Computed values

Task: estimate the LAK ΔSCF on r²SCAN geometries result for a Hf atom (bonded to 6 O at 2.08 to 2.38 Å; 3.9 Å from the defect's centre; 2.8 Å into the monoclinic HfO2(010) from the electrode's outer plane) at H on O's site (1.8 Å into the monoclinic HfO2(010) from the electrode's outer plane) in a stack of m-HfO2(010) between Mo(110) electrodes (remark: atoms' shifts narrowly missed their lab check; one small model of the interface; atoms move off their sites; without the defect, a final state screened by an electron from the metal, up to 1 eV under the poorly screened one; a final state screened by an electron from the metal, up to 1 eV under the poorly screened one; the frozen core made Hf's shifts 21% too large in test molecules).
Answer: Hf 4f BE shift vs. the same atom without the defect -0.49 eV